Crystal & System & Functional & Remark & EB(Mo 3d5/2) (EF = 0, calibrated to one experimental line) [eV] & ΔBE(Mo 3d5/2) vs. the substrate peak [eV] \\
\hline
bare Mo(110) slab & surface Mo atom (bonded to 10 Mo, and to F of the adsorbate; 0.2 Å above the adsorbate-free surface's top heavy atom; one of 3 alike) beside intact adsorbed TiF4, at a coverage of 0.89/nm² & RPBE ΔSCF on r²SCAN+rVV10 geometries & its lab check passed, but had no case like this & 227.99 & 0.10 \\